Computed values

PBEsol gives the (110) surface of HfFeSe (space group F-43m) (8.1-Å-thick slab) (remark: doubtful) an E_vac − E_F of 3.71 eV.

PBEsol gives the (010) surface of NiCu2 (space group Immm) (3.5-Å-thick slab) an E_vac − E_F of 4.98 eV.

PBEsol predicts that the (10-10) surface of Hf2CO (space group R-3m) (3.7-Å-thick slab) has an E_vac − E_F of 3.77 eV.

RPBE predicts that the (100) surface of FeCoNi (space group Imm2) (4.9-Å-thick slab) has an E_vac − E_F of 3.76 eV.